Calculated properties

ordered LiMg$_{0.25}$Zn$_{0.75}$As (space group #215)
functional: PBEsol+D3(BJ)
m$_{e}$*: 0.07 m_0

Mg3GeC2N6 (space group C2/m)
functional: HLE17
m$_{e}$*: 0.73 m_0

O4 S3 Y4 (space group #38)
functional: hybrid DFT (HSE06)
m$_{e}$*: 0.36 m_0

As1 Au1 O4 (space group #82)
functional: DFT (r2SCAN)
m$_{e}$*: 2.05 m_0

Hg1 Mg1 S2 Se1 Zn1 (space group #6)
functional: mBJ
m$_{e}$*: 0.21 m_0

TlMgRhI6 (space group P312)
functional: r2SCAN-L
m$_{e}$*: 0.92 m_0

BSi2P (space group I-42d)
functional: DFT (r2SCAN)
remark: doubtful
m$_{e}$*: 0.30 m_0

H1 Se2 Y1 (space group #11)
functional: DFT-LDA
m$_{e}$*: 0.76 m_0

Be1 S2 Se2 Zn3 (space group #6)
functional: DFT (r2SCAN)
m$_{e}$*: 0.22 m_0

Mg5CdS2Se4 (space group P1)
functional: TASK
m$_{e}$*: 0.31 m_0

Br1 O4 Sb2 Tl1 (space group #123)
functional: DFT (r2SCAN)
m$_{e}$*: 0.29 m_0

Mg3AsClI2 (space group Pm)
functional: GLLB-SC
m$_{e}$*: 0.30 m_0

Ag1 Ca1 I1 Se1 (space group #166)
functional: vdW-DF3-opt1
m$_{e}$*: 0.28 m_0

ordered Cs$_{0.75}$K$_{0.25}$H (space group #221)
functional: hybrid DFT (HSE06)
m$_{e}$*: 0.53 m_0

ordered Mg$_{0.5}$Cd$_{0.25}$Zn$_{0.25}$O (space group #160)
functional: MGGAC
m$_{e}$*: 0.31 m_0

Lu2 S2 Se1 (space group #71)
functional: DFT (r2SCAN)
m$_{e}$*: 0.39 m_0